Simulation summary

Crystal; Space group; Method; Formation energy [eV per atom]
YAg6Ga2; P4/mmm; r2SCAN; -0.2
Mn2V2O7; P2_1/c; r2SCAN+U; -2.3
C7H18N2O6; P21; r2SCAN+rVV10; -0.6
Sc3ZrNi4; R-3m; r2SCAN; -0.4